First-principles data

At the DD-RSH-CAM level, Fe_i in ordered In0.125Al0.875N [Cm] (atomically ordered alloy) shows a d_NN(Fe–N) at q = +3 of 1.90 angstrom, a d_NN(Fe–N) at q = +2 of 1.96 angstrom, a d_NN(Fe–N) at q = +1 of 2.07 angstrom and a d_NN(Fe–N) at q = 0 of 1.88 angstrom. At the r2SCAN meta-GGA level, Fe_Al in ordered Ga0.125Al0.875N [Cm] (atomically ordered alloy, substitution at the 2a Wyckoff site, 4 neighbouring N atoms, average site–N distance 1.90 Å) shows a d_NN(Fe–N) at q = +2 of 1.84 angstrom, a Fe displacement from the ideal lattice site, charge state +2 of 0.02 angstrom, a d_NN(Fe–N) at q = +1 of 1.88 angstrom, a Fe displacement from the ideal lattice site, charge state +1 of 0.01 angstrom, a d_NN(Fe–N) at q = 0 of 1.96 angstrom and a Fe displacement from the ideal lattice site, charge state 0 of 0.00 angstrom.